HSE predicts that an adatom of Al on the Se face on free-standing monolayer WSSe (Janus 2H) (remark: not checked against measurements) has a binding energy of the free neutral atom to the sheet (positive if bound) of 0.64 eV.
rev-vdW-DF2 predicts that the reaction Ni(EtCp)2* → Ni(EtCp)* + (EtCp)* on Al/Ni-terminated NiAl(110) precovered with 4.9 C2H5 per nm² (simulation cell of 1.64 nm² in the surface plane) (remark: this method missed its lab check on clean surfaces' barriers; only an estimate, as no saddle converged) has an energy barrier for the surface reaction from the adsorbed initial state of 1.75 eV and a transition-state energy referenced to the vapor-phase reactant of 0.92 eV.
r2SCAN+rVV10 gives one N2 molecule in amorphous phase of Ta₃N₅ (remark: not checked against measurements; a learned potential made the glass; for the intact gas, which may also react with the glass) a median over 5 cells of the minimum solution energy (relative to the free gas, negative if bound) of 1.19 eV and an incorporation energy with zero-point correction at the most stable site (from the free gas, negative if exothermic, median over 5 cells) of 1.26 eV.
r2SCAN on HSE06 geometries gives titanium incorporated on the boron sublattice (Ti_B) in BN (boron nitride) (space group F-43m) (charge 0, spin 1/2, about D2d symmetry, nucleus: N with 3 B at 1.52 to 1.53 Å and 1 Ti at 1.85 Å, 1.85 Å from the atom with the most spin, mean of 4 alike) an e²Qq/h (¹⁴N) of -2.73 MHz and a site spin magnetisation (Voronoi-cell integration) of 0.016 electrons.
GGA-PBEsol predicts that Y/F co-doped Hf₀.₅Zr₀.₅O₂ (antipolar o-phase, Pbca, 3.12% Y on cation sites, 1.56% F on anion sites) (fully relaxed, single Zr₁₆Hf₁₅YO₆₃F SQS) (remark: not checked against measurements) has an energy difference from the polar Pca2_1 phase, E − E(Pca2_1) of -12.3 meV per formula unit.
r2SCAN+rVV10 predicts that a C atom (bonded to 3 H and C) of intact adsorbed butanal on amorphous Si₂N₂O (NH₂: 1.7 nm⁻², OH: 3.4 nm⁻², NH: 3.4 nm⁻²) (θ = 0.85 nm⁻²) (remark: one small patch, and a learned potential made the glass; the surface is metastable, as it has a lower form) has a bond length d(C-H) of 1.09 Å, a bond distance R(C–C) of 1.52 Å and a z coordinate relative to the highest non-hydrogen atom of the slab without adsorbate of 2.3 Å.
GGA-PBEsol gives barium incorporated on the carbon sublattice (Ba_C) in 4H-silicon carbide (polytype 4H, C h-site, defect charge +2, spin 2S = 2) (remark: from a small supercell, whose images affect the defect strongly; sensitive to a small gap between the defect's levels) a k_stretch(Ba–Si) for the 4 nearest Si atoms of 7.3 eV/Å².
r2SCAN+rVV10 on rescaled PBEsol geometries predicts that the (7 11 9) face of TiN (titanium nitride) (space group Fm-3m) (unreconstructed, vicinal to N-terminated (111), lowest-energy edge termination in PBEsol at midway chemical potentials, least-coordinated atom N (3 neighbours), 1 N atom per period fewer than bulk plus terraces) (remark: not checked against measurements) has a WF of 5.73 eV.
LAK on r2SCAN geometries gives bulk InAs (F-43m) in which 1.56% of the indium sites are occupied by mercury (impurity density 2.8×10²⁰ cm⁻³) (non-SOC calculation, ordered array of charge-neutral dopants, undoped r2SCAN+rVV10 cell parameters) (remark: not checked against measurements) a number of free holes contributed by each dopant atom of 1.
r²SCAN gives an O atom (bonded to 3 Ga; 3.17 Å from the defect) at an O vacancy (charge 0; the missing O was bonded to 2 Ga and 1 Zn; nearest metals Ga at 1.5 Å, Ga at 1.5 Å, Zn at 2.3 Å, Ga at 2.9 Å and Ga at 3.3 Å) in amorphous Ga-Zn oxide (Ga:Zn = 2:1) (remark: not checked against measurements; a learned potential made the glass; with the core hole its sign may differ) an initial-state O 1s core-level shift (CLS) from the mean O binding energy in the defect-free film of 0.12 eV and an O 1s binding energy shift without final-state effects, relative to the same atom in the absence of the defect of 0.01 eV.
r2SCAN+rVV10 gives a gain peak (mostly the rock of CH3 bonded to N; the 3rd highest in wavenumber of 3 such) in the infrared difference spectrum (after less before, reacting groups only, field normal to the surface, 20 cm-1 line width) of the step Ti(NMe2)4 → Ti(NMe2)3* + NMe2* on (2×2)-O/Ru(0001), 0.25 ML in hcp hollow sites (lateral cell size 1.0 nm²) (remark: such values missed their lab check in r2SCAN+rVV10; the product may have lower forms) a vibrational frequency in the harmonic approximation of 1066 cm^-1.
r2SCAN ΔSCF on r2SCAN+rVV10 geometries gives a C atom (bonded to 3 F and C; C-F 1.31 to 1.43 Å, C-C 1.54 Å) of intact adsorbed hexafluoroacetylacetone (enol) on bare monoclinic HfO2(001) (coverage 0.95 per nm²) (remark: not checked against measurements; the surface is metastable, as it has a lower form; at best metastable, as a reacted form is lower; a bond of the surface opens) an initial-state part of the C 1s shift (relative to C bonded to 3 F and C in gaseous Hhfac, 1.34, 1.34, 1.34 and 1.52 Å from its heavy neighbours) of 0.39 eV.
r2SCAN-D4//ωB97X-D3(BJ) predicts that the gas-phase ligand exchange Sc(Me-amd)3 + BH3 → ScH(Me-amd)2 + BH2N(C(CH3)(NCH3))(CH3) (Me-amd: N,N'-dimethylacetamidinate) (remark: not checked against measurements) has an enthalpy of reaction at 298 K of 43.5 kJ/mol.
RPBE on r2SCAN+rVV10 geometries predicts that a shorted capacitor of wurtzite Al0.67Sc0.33N (0001) between Ti-ended TiN(111) electrodes (8 cation planes thick, ordered alloy with zigzag chains of the rarer cation, rock-salt TiN strained to fit the film, abrupt single-domain model, with Ru in place of the metal of the electrode's first plane at its top interface, polarized away from the top interface) (remark: not checked against measurements; the electrode is strained by up to 5.6%; an electrode reconstructed) has an Ez in the film (+z along the out-of-plane polarization) of -0.2 MV/cm.
PBE0-D3(BJ) on r2SCAN+rVV10 geometries predicts that the reaction In-O + CH3OH → In-OCH3 + H-O of one molecule with one In-O bond in amorphous phase of In₂O₃ (one reaction site selected for a low transition state, bond length 2.24 Å, 5 O on the attacked In, 4 In on the leaving O, angles to that bond at O of 97°, 101° and 135°) (remark: the same calculation in r2SCAN+rVV10 missed its lab check on reaction energies; a learned potential made the glass; other bonds change too; the search is unsure in glasses with a metal; the molecule falls apart with no barrier) has an energy of the product minus that of the free molecule plus the empty glass of 1.51 eV.
rev-vdW-DF2 predicts that SiH₄ on Cp-covered CoSi(100) (mixed Co/Si termination, initially 1.9 Cp ligands per nm²) (simulation cell of 1.56 nm² in the surface plane) has a smallest bond length between Si of the adsorbate and Co of the surface of 2.31 Å, a smallest bond length between H of the adsorbate and Co of the surface of 1.51 Å and a longest Si-H bond length in the adsorbate of 1.85 Å.